First-principles data

dissociative attachment process e + ReO(OH) → O + Re(OH)⁻ in the gas phase | PBE0-D3(BJ)//ωB97X-D3(BJ) (remark: not checked against measurements) | thermochemical threshold at 0 K: 5.93 eV
gas-phase dissociative electron attachment e⁻ + In(vinyl)3 → In(vinyl)2 + C2H3⁻ | CCSD(T)//ωB97X-D3(BJ) (remark: not checked against measurements) | thermochemical threshold at 0 K: 2.47 eV
C₂F⁻ + CF₂ fragmentation channel in DEA to gaseous C₃F₃, parent molecule: trifluoropropargyl radical | ωB97M-V//ωB97X-D3(BJ) (remark: not checked against measurements) | thermochemical threshold at 0 K: 0.78 eV
electron-impact cracking of InHCl₂ gas to InHCl⁺ + Cl + 2e⁻ | r2SCAN-D4//ωB97X-D3(BJ) (remark: not checked against measurements) | thermochemical threshold at 0 K: 11.36 eV
the gas-phase dissociative ionization e⁻ + Fe(C2H4)(CO)4 → Fe(C2H4)(CO)3⁺ + CO + 2 e⁻ | r2SCAN-D4//ωB97X-D3(BJ) (remark: not checked against measurements; the double hybrid and the other functionals disagree; a ground state's spin is unsure) | thermochemical threshold at 0 K: 9.40 eV
gas-phase dissociative ionization e⁻ + Mn(EtCp) → Mn + EtCp⁺ + 2 e⁻ | CCSD(T)//ωB97X-D3(BJ) (remark: not checked against measurements; a ground state's spin is unsure) | thermochemical threshold at 0 K: 10.51 eV
gas-phase ion-pair formation e⁻ + ZnMe(NSi2H6) → ZnMe⁺ + NSi2H6⁻ + e⁻ | B2GP-PLYP-D3(BJ)//ωB97X-D3(BJ) (remark: not checked against measurements) | thermochemical threshold at 0 K: 8.46 eV
the gas-phase dissociative ionization e⁻ + GeH3(OH) → GeH3⁺ + OH + 2 e⁻ | CCSD(T)//ωB97X-D3(BJ) (remark: not checked against measurements) | thermochemical threshold at 0 K: 12.25 eV
gas-phase EI fragmentation pathway SiCl₃(SH) + e⁻ → SiCl₂(SH) + Cl⁺ + 2e⁻ | r2SCAN-D4//ωB97X-D3(BJ) (remark: not checked against measurements) | thermochemical threshold at 0 K: 17.51 eV
gas-phase dissociative ionization e⁻ + SiH2Me2 → SiH2Me⁺ + CH3 + 2 e⁻ | PBE0-D3(BJ)//ωB97X-D3(BJ) (remark: not checked against measurements) | thermochemical threshold at 0 K: 11.12 eV
the gas-phase dissociative ionization e⁻ + InF2I → InF2 + I⁺ + 2 e⁻ | PBE0-D3(BJ)//ωB97X-D3(BJ) (remark: not checked against measurements) | thermochemical threshold at 0 K: 12.93 eV
gas-phase dissociative ionization e⁻ + AlMe2(tBu) → AlMe(tBu)⁺ + CH3 + 2 e⁻ | r2SCAN-D4//ωB97X-D3(BJ) (remark: not checked against measurements) | thermochemical threshold at 0 K: 9.34 eV
gas-phase dissociative ionization e⁻ + MoMeCl5 → MoMeCl4⁺ (rearranged) + Cl + 2 e⁻ | ωB97M-V//ωB97X-D3(BJ) (remark: not checked against measurements) | thermochemical threshold at 0 K: 9.05 eV
gas-phase dissociative ionization e⁻ + AlMe2(OEt) → AlMe(OEt) + CH3⁺ + 2 e⁻ | B2GP-PLYP-D3(BJ)//ωB97X-D3(BJ) (remark: not checked against measurements) | thermochemical threshold at 0 K: 13.22 eV
reaction Sn(GeH₃)Cl₃(g) + e⁻ → SnCl₃(g) + GeH₃⁺(g) + 2e⁻ | r2SCAN-D4//ωB97X-D3(BJ) (remark: not checked against measurements) | thermochemical threshold at 0 K: 10.63 eV
formation of the GaF₂(CO)⁺/F⁻ ion pair in electron collisions with free GaF₃(CO) molecules | CCSD(T)//ωB97X-D3(BJ) (remark: not checked against measurements) | thermochemical threshold at 0 K: 10.28 eV
gas-phase dissociative electron attachment e⁻ + PH2(SMe) → PH(SMe) + H⁻ | PBE0-D3(BJ)//ωB97X-D3(BJ) (remark: not checked against measurements) | thermochemical threshold at 0 K: 2.41 eV
gas-phase ion-pair formation e⁻ + ZnEt2(NMe3) → ZnEt(NMe3)⁺ + C2H5⁻ + e⁻ | r2SCAN-D4//ωB97X-D3(BJ) (remark: not checked against measurements) | thermochemical threshold at 0 K: 7.78 eV
dissociative attachment process e + BiOF → F + BiO⁻ in the gas phase | B2GP-PLYP-D3(BJ)//ωB97X-D3(BJ) (remark: not checked against measurements) | thermochemical threshold at 0 K: 2.73 eV
formation of the TaOCl⁺/O⁻ ion pair in electron collisions with free TaO₂Cl molecules | PBE0-D3(BJ)//ωB97X-D3(BJ) (remark: not checked against measurements) | thermochemical threshold at 0 K: 13.34 eV
gas-phase dissociative ionization e⁻ + SbH2Et → SbHEt⁺ + H + 2 e⁻ | B2GP-PLYP-D3(BJ)//ωB97X-D3(BJ) (remark: not checked against measurements) | thermochemical threshold at 0 K: 10.45 eV
the gas-phase dissociative electron attachment e⁻ + SiH2(C2H4) → SiH(C2H4) + H⁻ | r2SCAN-D4//ωB97X-D3(BJ) (remark: not checked against measurements) | thermochemical threshold at 0 K: 3.04 eV
electron-impact cracking of SnH(NH₂) gas to Sn(NH₂)⁺ + H + 2e⁻ | B2GP-PLYP-D3(BJ)//ωB97X-D3(BJ) (remark: not checked against measurements) | thermochemical threshold at 0 K: 9.17 eV
gas-phase dissociative ionization e⁻ + GeF4(NCMe) → GeF4 + MeCN⁺ + 2 e⁻, NCMe: acetonitrile | PBE0-D3(BJ)//ωB97X-D3(BJ) (remark: not checked against measurements) | thermochemical threshold at 0 K: 12.10 eV
electron-induced dipolar dissociation of gaseous Rh(NH₂)(OAc)₂ into Rh(OAc)₂⁺ and NH₂⁻ | B2GP-PLYP-D3(BJ)//ωB97X-D3(BJ) (remark: not checked against measurements; a ground state's spin is unsure) | thermochemical threshold at 0 K: 9.86 eV
gas-phase dissociative ionization e⁻ + TaCl4(OtBu) → TaCl4⁺ + OtBu + 2 e⁻ | PBE0-D3(BJ)//ωB97X-D3(BJ) (remark: not checked against measurements) | thermochemical threshold at 0 K: 11.30 eV
electron-impact cracking of MnBr(CO) gas to Mn(CO)⁺ + Br + 2e⁻ | PBE0-D3(BJ)//ωB97X-D3(BJ) (remark: not checked against measurements) | thermochemical threshold at 0 K: 10.52 eV
the gas-phase dissociative electron attachment e⁻ + CH2ClCH2Cl → CH2ClCH2 + Cl⁻, parent molecule: 1,2-dichloroethane | PBE0-D3(BJ)//ωB97X-D3(BJ) (remark: not checked against measurements) | thermochemical threshold at 0 K: -0.02 eV
gas-phase dissociative electron attachment e⁻ + Si(CH2Ph)Cl3 → SiCl3 + CH2Ph⁻ | PBE0-D3(BJ)//ωB97X-D3(BJ) (remark: not checked against measurements) | thermochemical threshold at 0 K: 2.49 eV
gas-phase dissociative ionization e⁻ + ZnEt(OEt) → Zn(OEt)⁺ + C2H5 + 2 e⁻ | r2SCAN-D4//ωB97X-D3(BJ) (remark: not checked against measurements) | thermochemical threshold at 0 K: 10.95 eV
dissociative electron ionisation of an isolated LiCl molecule into Li⁺, neutral Cl and 2 outgoing electrons | ωB97M-V//ωB97X-D3(BJ) (remark: not checked against measurements) | thermochemical threshold at 0 K: 10.19 eV
gas-phase EI fragmentation pathway RuF₃Cl + e⁻ → RuF₃ + Cl⁺ + 2e⁻ | ωB97M-V//ωB97X-D3(BJ) (remark: not checked against measurements; a ground state's spin is unsure) | thermochemical threshold at 0 K: 15.19 eV